{"compound": "TiWAlC", "space_group": "P-3m1", "system": "neutral V_W defect, 32-atom cell", "method": "DFT (LDA)", "electronic density of states near the Fermi level (within about 0.4 eV) [states/eV per atom]": 0.332}
{"compound": "SnSi3", "space_group": "P1", "system": "B_Si defect (site 9 of 9), 1 in 18", "method": "DFT-PBEsol", "electronic density of states near the Fermi level (within about 0.4 eV) [states/eV per atom]": 0.114}
{"compound": "Cu3CdAl8", "space_group": "Cmmm", "method": "RPBE", "electronic density of states near the Fermi level (within about 0.4 eV) [states/eV per atom]": 0.273}
{"compound": "YIr2Si2", "space_group": "I4/mmm", "method": "RPBE", "electronic density of states near the Fermi level (within about 0.4 eV) [states/eV per atom]": 0.322}
{"compound": "TiPtSe2Te2", "space_group": "P-3m1", "system": "Br_Te defect, 12.5% Br", "method": "DFT (LDA)", "electronic density of states near the Fermi level (within about 0.4 eV) [states/eV per atom]": 0.646, "spin polarization around the Fermi energy [%]": 9.28, "total spin moment m_s of the cell [μB]": 0.604, "maximum local spin moment [μB]": 0.165}
{"compound": "Si2CGe", "space_group": "P3m1", "system": "neutral Ge_Si defect (3-fold site), 36-atom cell", "method": "DFT-PBE", "electronic density of states near the Fermi level (within about 0.4 eV) [states/eV per atom]": 0.172}
{"compound": "AuCu", "space_group": "P-6m2", "system": "neutral H_i defect, 36-atom cell", "method": "WC", "electronic density of states near the Fermi level (within about 0.4 eV) [states/eV per atom]": 0.253}
{"compound": "LaSbRu2O6", "space_group": "R3", "method": "DFT-PBEsol", "remark": "doubtful: the average over energy may be far from the value at the Fermi level itself, and can even change the other way", "electronic density of states near the Fermi level (within about 0.4 eV) [states/eV per atom]": 0.643}
{"compound": "NbMoSe4", "space_group": "P-6m2", "system": "Bi_Se defect (next to 3 Mo), 25% Bi", "method": "r²SCAN+rVV10", "electronic density of states near the Fermi level (within about 0.4 eV) [states/eV per atom]": 0.675}
{"compound": "YCl", "system": "S_Cl defect in a sheet, 25% S", "method": "DFT (LDA)", "electronic density of states near the Fermi level (within about 0.4 eV) [states/eV per atom]": 0.925}
{"compound": "ZrTiCu2", "space_group": "Cm", "system": "Ag_Ti defect (6-fold site), 25% Ag", "method": "DFT (LDA)", "electronic density of states near the Fermi level (within about 0.4 eV) [states/eV per atom]": 0.962}
{"compound": "InGaTe2", "space_group": "P4/mmm", "system": "neutral V_In defect, 32-atom cell", "method": "DFT-r2SCAN", "electronic density of states near the Fermi level (within about 0.4 eV) [states/eV per atom]": 0.380}
{"compound": "NbWSe4", "space_group": "P-6m2", "system": "neutral V_Se defect (next to 3 Nb), 24-atom cell", "method": "rev-vdW-DF2", "electronic density of states near the Fermi level (within about 0.4 eV) [states/eV per atom]": 0.275}
{"compound": "theta-CuGa2", "method": "DFT (LDA)", "electronic density of states near the Fermi level (within about 0.4 eV) [states/eV per atom]": 0.255}
{"compound": "shandite-type Co3Pb2S2", "space_group": "R-3m", "method": "r²SCAN+rVV10", "electronic density of states near the Fermi level (within about 0.4 eV) [states/eV per atom]": 0.398, "spin polarization around the Fermi energy [%]": -50.77, "maximum local spin moment [μB]": 1.366}
{"compound": "PtAgCuIn", "space_group": "Pmmm", "system": "Zn_Pt defect, 25% Zn", "method": "DFT-PBEsol", "remark": "doubtful: it relaxed to a cell whose proportions differ from the given one's by over 8%", "electronic density of states near the Fermi level (within about 0.4 eV) [states/eV per atom]": 0.331}
{"compound": "Sn4GeSi3", "space_group": "R3m", "system": "Sb_Si defect (next to 3 Ge and 1 Si), under +1% of biaxial strain in the (0001) plane, 1 in 12", "method": "DFT (LDA)", "remark": "doubtful", "electronic density of states near the Fermi level (within about 0.4 eV) [states/eV per atom]": 0.218}
{"compound": "Co3PdSi4", "space_group": "R3", "method": "DFT-PBEsol", "electronic density of states near the Fermi level (within about 0.4 eV) [states/eV per atom]": 0.365}
{"compound": "Ta2VC3", "space_group": "C2/m", "method": "DFT-r2SCAN", "electronic density of states near the Fermi level (within about 0.4 eV) [states/eV per atom]": 0.437}
{"compound": "ZrTiSn3Se10", "space_group": "Cm", "method": "r²SCAN+D3(BJ)", "electronic density of states near the Fermi level (within about 0.4 eV) [states/eV per atom]": 0.171, "mixing enthalpy with respect to C2/m Zr2Sn3Se10 and C2/m Ti2Sn3Se10 [meV atom⁻¹]": 1.327}
{"compound": "HfZrN2", "space_group": "P-3m1", "method": "DFT-PBEsol", "electronic density of states near the Fermi level (within about 0.4 eV) [states/eV per atom]": 0.308}
{"compound": "Pt2Pd4Si3", "space_group": "Amm2", "method": "PW91", "remark": "doubtful", "electronic density of states near the Fermi level (within about 0.4 eV) [states/eV per atom]": 0.207}
{"compound": "MnFe2Pd4Ni5", "space_group": "Pmm2", "system": "Co_Ni defect (next to 4 Fe, 4 Ni and 4 Pd), 20% Co", "method": "DFT-PBEsol", "electronic density of states near the Fermi level (within about 0.4 eV) [states/eV per atom]": 0.832, "spin polarization around the Fermi energy [%]": -40.76, "total spin moment m_s of the cell [μB]": 15.18, "maximum local spin moment [μB]": 3.418}
{"compound": "Si4Ge3Sn", "space_group": "P3m1", "method": "LAK", "electronic density of states near the Fermi level (within about 0.4 eV) [states/eV per atom]": 0.051}